First-principles data

compound & space group & method & volume [Å³ per atom] \\
\hline
PbAcAgS3 & P21/m & r²SCAN+rVV10 & 26.0 \\
BaCrOsO6 & P312 & DFT-r2SCAN & 14.5 \\
CoNi7Pt4 & P-1 & DFT-r2SCAN & 12.3 \\
BaCu2P2Se6 & P-1 & r²SCAN+rVV10 & 25.8 \\
Li2CoRh2O6 & C2/m & r²SCAN+U & 9.8 \\
LaYIr2Al & Imm2 & DFT-r2SCAN & 21.3 \\
Tl3Fe2Se4 & C2/m & r²SCAN+rVV10 & 26.9 \\
Y5Al2Bi2 & Cmce & r²SCAN+rVV10 & 28.1 \\
CsK2V3F12 & P-1 & r²SCAN+U & 17.2 \\
LiLaBe2H8 & P-3 & DFT-r2SCAN & 9.8 \\
Y2CoCu & P21/m & DFT-r2SCAN & 21.2 \\
FeSb2Se4 & C2/m & r²SCAN+rVV10 & 25.4 \\